AuCoS2 in R-3m / SevenNet-l3i5 (machine-learned potential) / bulk modulus: 91 GPa
ZrCrAu8 in P4/m / PET-OMat-S (machine-learned potential) / bulk modulus: 116 GPa
Ir2BiSbP2 in P21 / DFT-PBEsol / bulk modulus: 156 GPa
TiHf2Ga in P4/mmm / DFT-PBEsol / bulk modulus: 120 GPa
AgLa2C3O9F in P-6m2 / DFT-PBEsol / bulk modulus: 104 GPa
AgCd2AlO4 in I-42m / PET-OMat-S (machine-learned potential) / bulk modulus: 100 GPa
LaYPS in R3m / DFT-PBEsol / bulk modulus: 89 GPa
Hg7S4Se3 in R3m / DFT-PBEsol / bulk modulus: 56 GPa